{"formula": "AlSc4YN6", "sg": "#47", "xc": "LAK", "orientationally averaged effective hole mass (harmonic average) [mₑ]": 0.374}